Calculated properties

According to HSE06 on r2SCAN geometries, an O atom (bonded to 1 In and 2 Ga; 2.82 Å from the defect) at interstitial H (charge -1; as H on metal; nearest metals Ga at 1.6 Å, In at 1.9 Å, Ga at 2.9 Å, In at 3.3 Å and Ga at 3.4 Å) in amorphous In-Ga-Zn-O (In:Ga:Zn = 2:3:1) (remark: such values missed their lab check; a learned potential made the glass; usually not the lowest form at this charge; includes a lasting rearrangement of the glass) has a NQCC C_Q for ¹⁷O of 4.61 MHz.
At the PBE0-D3(BJ)//ωB97X-D3(BJ) level, the gas-phase protolysis MoO2(acac)2 + CH3OH → MoO2(CH3O)(acac) + Hacac (Hacac: acetylacetone (enol), acac: acetylacetonate) (remark: the same calculation in ωB97M-V missed its lab check on transition metals' reaction enthalpies) shows a ΔH$_{rxn}$ at 298 K of 14.4 kJ mol⁻¹.
At the DFT-r2SCAN level, As on B's site next to interstitial H in cubic BAs [F-43m] (charge 0, C3v symmetry, atom: the defect's H, with 1 As as neighbours) shows a highest single-atom vibrational wavenumber with all other atoms frozen of 1856 cm⁻¹, an Einstein wavenumber along the intermediate principal axis (all other atoms fixed) of 1008 cm⁻¹ and an Einstein wavenumber along the softest principal axis (all other atoms fixed) of 1007 cm⁻¹.
According to r2SCAN on r2SCAN+rVV10 geometries, a free-standing (001) film of 6 cation layers cut from monoclinic (P21/c) HfO2 (2×1 cell, bare, doped with 1 Y for Hf and 1 interstitial H per 53 Å² cell, dopants in the second cation layer) (remark: the same calculation in r2SCAN+rVV10 missed its lab check; includes a move of the H to the surface) has an E$_{seg}$(Y) relative to the slab's central layers (negative means segregation is preferred) of -1.132 eV per Y.
According to DFT-r2SCAN, an In atom (bonded to 5 O; 3.21 Å from the defect) at an O vacancy holding one H (charge -1; as H on metal; the missing O was bonded to 1 In, 2 Ga and 1 Zn; nearest metals Ga at 1.6 Å, Ga at 1.6 Å, Zn at 2.1 Å, In at 2.1 Å and In at 3.7 Å) in amorphous In-Ga-Zn-O (In:Ga:Zn = 2:1:1) (remark: not checked against measurements; a learned potential made the glass; it may ionize in a larger cell; metals trap two of the electrons, and in HSE06 such forms are almost never as stable as charge +1; without the cell's charged background, about 0.2 eV higher per unit of positive charge; with the core hole its sign may differ) has an initial-state In 1s core-level binding energy shift relative to the In average in the defect-free film of 0.23 eV and a defect-induced initial-state shift in the In 1s binding energy of the same atom of -0.20 eV.
According to ωB97M-V//r2SCAN+rVV10, the reaction Al(OiPr)2* + F* → AlF(OiPr)2(g) at the added Al atom (originally bonded to 5 F) on α-AlF$_3$(01$\bar{1}$2) with a single AlF$_3$ ad-unit (1.92 nm² cell) (remark: not checked against measurements) has a desorption energy (E$_{des}$) of the etch product of 4.63 eV.
At the r2SCAN+rVV10 level, a wurtzite Al$_{0.75}$Y$_{0.25}$N(0001) capacitor with Zr(0001) electrodes under short-circuit boundary conditions (8 cation planes thick, ordered alloy with zigzag chains of the rarer cation, hcp Zr strained to fit the film, single domain) (remark: not checked against measurements; an interface reacted) shows a through-thickness strain in the middle of the film relative to bulk strained to the same in-plane lattice of 0.3 %.
According to DD-PBE0, an interstitial O$_2$ molecule in a-InGaZnO of composition In:Ga:Zn = 5:1:6 (at a site beside a void where it rests at charge 0 as a triplet O2 molecule, with O bonded to no metal, and O bonded to Zn at 2.32 Å, Fermi level at the conduction band minimum, against O2 gas) (remark: a learned potential made the glass; not checked against measurements, and a related check on crystals missed; without dispersion; one site in one model) has a formation energy of the defect in the -1 charge state of 0.23 eV.
At the r2SCAN on HSE06 geometries level, P on N's site next to interstitial Be in wurtzite GaN [P63mc] (charge +1, spin 1/2, about Cs symmetry, nucleus: Ga with 3 N at 1.92 Å and 1 P at 2.24 Å, 4.3 Å from the atom with the most spin) (remark: this charge is never the stable one) shows an e²qQ/h for ⁶⁹Ga of 23.6 MHz and a Voronoi spin population of the atom of 0.025 electrons.
According to DFT-r2SCAN, migration of the B interstitial in V$_2$AlC (vanadium aluminum carbide) [P6$_3$/mmc, hexagonal] (remark: not checked against measurements) has a migration energy for three-dimensional diffusion excluding zero-point energy of 2.74 eV and a 3D migration energy barrier E$_m$ with zero-point correction of 2.78 eV.
At the rev-vdW-DF2 with HSE06 band edges level, the Pd interstitial ($\mathrm{Pd_{i}}$) in orthorhombic antimony triselenide (with the pure elements as reservoirs) (remark: a lower state may be missing; not checked against measurements) shows a defect formation energy with E$_F$ halfway between the VBM and CBM of 0.38 eV and a thermodynamically stable charge state at E$_F$ = E$_{VBM}$ + E$_g$/2 of 0.00 e.
At the PBEsol on r2SCAN+rVV10 geometries level, a vacant O site at the 180° domain wall lying in the (010) plane of the polar o-phase (Pca2₁) of HfO$_2$ (with the tetragonal pattern kept and the polar layers in register, at -2% biaxial strain across the polar axis, charge +2, defect at (0.25, 0.75, 0.25) of the non-polar parent's cell, 3-fold O site, one defect per 52 Å² of wall, wall moving with oxygen staying in its cation tetrahedron) (remark: not checked against measurements) shows a DW migration barrier, defect-free, same wall area of 0.131 eV.
According to rev-vdW-DF2, CH$_3$N(CH$_3$)CH$_2$C(CH$_3$)O on the Al-terminated (10$\bar{1}$1) surface of Ni$_2$Al$_3$ (remark: this method missed its lab check) has an energy of adsorption (negative = exothermic) of -3.17 eV and a formation energy (gas-phase reference states: CH$_4$, H$_2$O, NH$_3$, H$_2$) of 2.25 eV.
According to r2SCAN+rVV10, the reaction Al-O + HF → Al-F + H-O of one molecule with one Al-O bond in vitreous LaAlO$_3$ (at one 1.76 Å bond picked for a low product, with the attacked Al bonded to 4 O, and the leaving O to 2 Al and 1 La at angles of 95° and 121° to the bond) (remark: a learned potential made the glass; other bonds change too; the molecule falls apart with no barrier; the attacked bond doesn't fully break) has a ZPE(products) − ZPE(free reactant molecule) − ZPE(empty glass) of 0.09 eV.
According to DFT (LDA), rutile TiO$_2$ with 1 Ti replaced by Er and 1 interstitial hydrogen in a supercell of 16 formula units (lowest arrangement found, stress-free, space group P1, the ideal rutile cell's axes a ≤ b, single domain at 0 K and fixed strain) (remark: the same calculation in r2SCAN+rVV10 missed its lab check; the rutile cell can't hold a distortion that may lower it; the cell is polar, so this may be a frozen ferroelectric's response; undoped rutile TiO2 comes out much too soft) has an average total (electronic + ionic) dielectric constant of 190, a static dielectric constant ε$_0$ in the a direction of 138, a static permittivity in the b direction of 170 and a static dielectric tensor component ε$_{cc}$ of 261.
At the HSE06 ΔSCF on r2SCAN+rVV10 geometries level, a Si atom (in C5H14OSbSeSi; bonded to 3 C and Se) of the adsorbed product of the step O-Sb(OEt)2* + Se(SiMe3)2 → O-Sb(OEt)(Se(SiMe3))* + SiMe3(OEt) (earlier: Sb(OEt)3 binds at O-H and loses OEt as EtOH) on hydroxylated α-cristobalite SiO$_2$(101) (single silanols, 4.9 OH/nm²) (coverage 0.61 per nm²) (remark: its lab check passed, but had no case like this; the product may have lower forms; less sure, as electrons probably drifted into a level that the hole pulls down) shows a Si 2p3/2 core-level binding energy (CLBE, from the surface's pre-adsorption vacuum level, aligned to one measured peak) of 106.09 eV and a Si 2p3/2 BE shift from the substrate signal of -2.60 eV.
According to r2SCAN+rVV10, the band of the antisymmetric deformation of CH3 bonded to C (mixed with the bend of CH bonded to two C and Ru; 2 modes per cell) at the reacting site after the step Ru(EtCp)2 → C14H17Ru* + H* (Ru(EtCp)2 dissociates at a C-H bond of an ethyl's CH3) on Ir(111) with a (2×2) O adlayer at quarter-monolayer coverage in fcc hollows (1.0 nm² cell) (remark: the product may have lower forms) has a relative contribution of the named vibration to the band of 69 %.
At the RPBE//r2SCAN+rVV10 level, the reaction Si-H* + FeCp2 → Si-Fe(C5H5)* + CpH (ligand exchange on a hydrogen-ended surface) on H-covered Si(100)-(2×1) at 1 ML (one H per dimer atom) (1.18 nm² cell) (remark: not checked against measurements; a spin crossing wasn't calculated) shows an activation barrier relative to the adsorbed state of 2.66 eV, a ΔE$_{TS}$ with reactants at infinite separation as reference of 2.97 eV and a reverse barrier (largest rise from a minimum to a saddle) of 0.16 eV.
At the PBE0-D3(BJ)/SMD//B3LYP-D4 level, the Si–Si bond of the Si cluster Si(SiH$_3$)$_3$–SiH$_3$ oxidized by aqueous H$_2$O$_2$ in the presence of F⁻ (3 further explicit waters, etchant at 1 mol/L, its parts already together, multistep oxidation) (remark: this method missed its lab check) shows a Gibbs free energy of the reactant complex relative to the separated reactants at 25 °C of 21.4 kJ mol⁻¹, a G$_{INT}$ − ΣG(isolated reactants) at 25 °C for the bond-broken intermediate with the vacated site unoccupied of 40.5 kJ mol⁻¹, a Gibbs energy of the second transition state relative to the separated reactants (2 Si-O bonds form, O-O breaks and H transfer, 25 °C) of 88.2 kJ/mol and a product-complex free energy at 25 °C, referenced to the free reactants of -426.7 kJ mol⁻¹.
At the DFT-HSE06 level, a Tc dopant on an Al site (TcAl) in α-aluminum oxide [R$\bar{3}$c, rhombohedral] (net spin 2 μB at charge 0 and 1 μB at charge -1) (remark: such energies were too low in their lab check) shows a vertical emission energy for radiative electron capture at charge state 0 of 1.58 eV, a vertical defect-to-conduction-band transition energy, initial charge -1 of 3.73 eV, an E$_{em}$ for hole capture at q = -1 (vertical, if radiative) of 4.38 eV and a vertical optical transition energy for hole ionization at q = 0 of 6.53 eV.
At the r2SCAN+rVV10 level, the band of the antisymmetric C-H stretch of CH3 bonded to C (12 modes per cell) at the reacting site after the step N-H* + Mo(NtBu)2(NMe2)2 → N-Mo(NtBu)2(NMe2)* + HNMe2 on β-Si3N4(0001) with 6.0 NH2 and 6.0 NH per nm² (1.5 nm² cell) (remark: such values missed their lab check in r2SCAN+rVV10; the product may have lower forms) shows an intensity-weighted band center in the harmonic approximation of 3096 cm⁻¹, an anharmonic wavenumber ν̃_anh (Morse approximation) of 2967 cm⁻¹ and a harmonic frequency ω of the deuterated analog (D for H) of 2293 cm⁻¹.
According to RPBE at r2SCAN's lattice, a defect pair of a Zr dopant on a La site and the H interstitial ($\mathrm{Zr_{La}}$–$\mathrm{H_{i}}$) in hexagonal lanthana [P$\bar{3}$m1, trigonal] (charge +2, C1 symmetry, local vibrational mode: the highest of 3 found about its light atoms, mainly a stretch of O-H) (remark: the structure may be metastable in r2SCAN; further local modes may be missing; rough, as the stretch pulls hard on its neighbours) has a wave number within the harmonic approximation of 3092 cm⁻¹.
According to optB86b-vdW, monolayer PtSSe on monolayer PtS$_2$, S-Pt-Se from the bottom, in AbC BcA stacking (sites lettered from the bottom, anions in capitals, strained to a common lattice) (remark: not checked against measurements) has a valence band maximum with respect to the top-surface vacuum level of -5.306 eV and a CB edge position vs. top vacuum level of -4.340 eV.
According to LAK on r2SCAN geometries, a Ga atom (bonded to 4 O; 3.17 Å from the defect) at interstitial H (charge -1; as a hydroxyl; nearest metals Zn at 2.4 Å, Zn at 2.5 Å, Ga at 2.6 Å, Zn at 2.7 Å and Ga at 3.2 Å) in amorphous Ga-Zn oxide (Ga:Zn = 1:2) (remark: such values missed their lab check; a learned potential made the glass; the structure isn't a minimum in HSE06; metals trap two of the electrons, and in HSE06 such forms are almost never as stable as charge +1; includes a lasting rearrangement of the glass) has a C_Q (e²qQ/h) of ⁷¹Ga of 9.3 MHz.
According to rev-vdW-DF2, CH3O adsorbed on Mo(110) precovered with 2.3 (EtCp) per nm² (1.75 nm² cell) (remark: this method missed its lab check on clean surfaces) has a formation energy relative to CH$_4$(g), H$_2$O(g) and H$_2$(g) of -0.08 eV.
According to r2SCAN+rVV10, antipolar orthorhombic (Pbca) HfO2 with Al on 6.25% of the cation sites and P on 6.25% of the cation sites (stress-free, one quasi-random Hf28Al2P2O64 cell) (remark: not checked against measurements) has a ΔE vs. monoclinic (P2_1/c) of 82.6 meV per formula unit.
At the PBEsol on r2SCAN geometries level, vacancy-mediated La diffusion in RuSi (ruthenium monosilicide) [Pm$\bar{3}$m, cubic] (on Ru's site, paired with a vacancy of Ru, rich limits set by the pure elements or spontaneous vacancies, ignoring other compounds) (remark: the same calculation in r2SCAN missed its lab check; an upper bound; diffusion in real samples may be far faster) shows an activation energy of diffusion with equilibrium vacancies, Ru-rich of 3.93 eV and an activation energy of diffusion with equilibrium vacancies, Si-rich of 3.01 eV.
At the PBEsol on HSE06 geometries level, a Ge-vacancy complex (GeC–VC) in cubic diamond (carbon) (charge -1, spin 1/2, about C2h symmetry, nucleus: C with 3 C at 1.51 to 1.54 Å and 1 Ge at 2.00 Å, 2.74 Å from the atom with the most spin, mean of 2 alike) (remark: not a gapped ground state in this method) shows an isotropic ¹³C hyperfine coupling constant of 4.02 MHz, an anisotropic ¹³C HFC A$_{aniso}$ (A∥ = A$_{iso}$ + 2A_aniso) of 2.31 MHz and a Voronoi spin population of the atom of 0.021 electrons.
According to harmonic transition-state theory on r2SCAN+rVV10//rev-vdW-DF2, H loss from SiH$_3$N(CH$_3$)$_2$* to give SiH$_2$N(CH$_3$)$_2$* and H* on the Si-terminated (112) facet of tetragonal-phase MoSi$_2$ already carrying 6.5 Br adatoms per nm² (1.24 nm² cell) (remark: the same calculation in rev-vdW-DF2 missed its lab check on clean surfaces' barriers; the layer has a lower arrangement that the search missed; the surface itself rearranges; may be too fast, as any rise to the separated fragments isn't counted) has a log10 of the probability of reaction per impinging gas molecule at 300 °C, provided the layer does not block it of -9.7.
According to DFT-HSE06, a Ba dopant on a Ge site (BaGe) in alpha-germanium monoselenide [Pnma, orthorhombic] (with the pure elements as reservoirs) (remark: not checked against measurements) has a defect formation energy with E$_F$ halfway between the VBM and CBM of -3.57 eV, a thermodynamically stable charge state at E$_F$ = E$_{VBM}$ + E$_g$/2 of 0.00 e and an E$_f$(q = 0, E$_F$ = E$_{VBM}$) of -3.57 eV.
At the r2SCAN+rVV10//rev-vdW-DF2 level, a CHC overlayer on the Al/Cu-terminated η2-CuAl(001) surface, indexed with b < c < a (1.23 nm² cell) (remark: not checked against measurements; the surface itself rearranges; at best metastable in rev-vdW-DF2; may be far too high, as forms that rebuild the surface were set aside) shows an average formation energy per adsorbate at a coverage of 12.2 nm⁻², relative to gas-phase CH$_4$ and H$_2$ of 4.50 eV.
According to rev-vdW-DF2, CH$_2$CNCCH$_2$ adsorbed on CoSi$_2$(110) exposing both Co and Si atoms (remark: this method missed its lab check) has a formation energy relative to CH$_4$(g), NH$_3$(g) and H$_2$(g) of 4.47 eV.